According to CCSD(T)//ωB97X-D3(BJ), the gas-phase dissociation InMe(NHtBu) → In(NHtBu) + CH3 (remark: not checked against measurements) has an energy required to break the bond at T = 0 K of 0.74 eV.
According to ωB97M-V//ωB97X-D3(BJ), the gas-phase dissociation MnEt(CO)4 → MnEt(CO)3 + CO (remark: not checked against measurements) has an energy required to break the bond at T = 0 K of 1.34 eV.
At the r²SCAN-D4//ωB97X-D3(BJ) level, dissociation of hexafluoroacetylacetonate from Pt(OH)(hfac) in the gas phase (hfac: hexafluoroacetylacetonato) (remark: not checked against measurements) shows an energy required to break the bond at T = 0 K of 3.71 eV.
According to r²SCAN-D4//ωB97X-D3(BJ), the gas-phase dissociation Te(NH2)(OtBu) → Te(NH2) + OtBu (remark: not checked against measurements) has an energy required to break the bond at T = 0 K of 2.21 eV.
At the ωB97M-V//ωB97X-D3(BJ) level, the gas-phase dissociation Ru(CO)2(tBu-dad) → Ru(CO)2 + tBu-dad (tBu-dad: 1,4-di-tert-butyl-1,4-diazabutadiene) (remark: not checked against measurements; a ground state's spin is unsure) shows an energy required to break the bond at T = 0 K of 2.76 eV.
According to PBE0-D3(BJ)//ωB97X-D3(BJ), the gas-phase dissociation P(OH)(OiPr)2 → P(OH)(OiPr) + OiPr (remark: not checked against measurements) has an energy required to break the bond at T = 0 K of 3.84 eV.
At the ωB97M-V//ωB97X-D3(BJ) level, the gas-phase dissociation Mg(OH)(dmap) → Mg(OH) + dmap (dmap: 1-dimethylamino-2-propoxo) (remark: not checked against measurements) shows an energy required to break the bond at T = 0 K of 4.91 eV.
According to r²SCAN-D4//ωB97X-D3(BJ), the gas-phase dissociation MgCp2(OH2) → MgCp2 + H2O (remark: not checked against measurements) has an energy required to break the bond at T = 0 K of 0.25 eV.
At the B2GP-PLYP-D3(BJ)//ωB97X-D3(BJ) level, the gas-phase dissociation WO2(OtBu)2 → WO2(OtBu) + OtBu (remark: not checked against measurements) shows an energy required to break the bond at T = 0 K of 5.02 eV.
According to PBE0-D3(BJ)//ωB97X-D3(BJ), the gas-phase dissociation SbCl2(OtBu) → SbCl2 + OtBu (remark: not checked against measurements) has an energy required to break the bond at T = 0 K of 2.97 eV.
At the CCSD(T)//ωB97X-D3(BJ) level, the gas-phase dissociation GeF4(PH3) → GeF3(PH3) + F (remark: not checked against measurements) shows an energy required to break the bond at T = 0 K of 5.23 eV.
According to r²SCAN-D4//ωB97X-D3(BJ), the gas-phase dissociation MnCp(CO)(N2) → Mn(CO)(N2) + Cp (remark: not checked against measurements; a ground state's spin is unsure) has an energy required to break the bond at T = 0 K of 3.32 eV.
According to PBE0-D3(BJ)//ωB97X-D3(BJ), WOCl4·py(g) → WCl4·py(g) + O(g) (py: pyridine) (remark: not checked against measurements) has an energy required to break the bond at T = 0 K of 5.62 eV.
According to B2GP-PLYP-D3(BJ)//ωB97X-D3(BJ), the gas-phase dissociation Hf(vinyl)(NMe2)3 → Hf(vinyl)(NMe2)2 + NMe2 (remark: not checked against measurements) has an energy required to break the bond at T = 0 K of 4.27 eV.
According to CCSD(T)//ωB97X-D3(BJ), the gas-phase dissociation SiPhCl2 → SiCl2 + Ph (remark: not checked against measurements) has an energy required to break the bond at T = 0 K of 2.48 eV.
According to CCSD(T)//ωB97X-D3(BJ), the gas-phase dissociation CrCp(OH) → CrCp + OH (remark: not checked against measurements) has an energy required to break the bond at T = 0 K of 4.70 eV.